[a learned potential, quasi-harmonic to first order, on a structure that the potential relaxed and DFT didn't] Al6Pt5Y3 [Immm]: axial thermal expansivity (1/c)(dc/dT) at 300 K from an ML potential = 12.7 10⁻⁶/K
[a learned potential, quasi-harmonic to first order, on a structure that the potential relaxed and DFT didn't] Mg2SeS [R-3m]: axial thermal expansivity (1/c)(dc/dT) at 300 K from an ML potential = 16.0 10⁻⁶/K